{"formula": "diffusion of the interstitial Cu along the Σ5 (310)[001] symmetric tilt grain boundary in rock-salt TiN", "xc": "r2SCAN", "remark": "not checked against measurements", "defect segregation energy, E_seg, from the TiN bulk to the boundary (negative for attraction) [eV]": -5.77}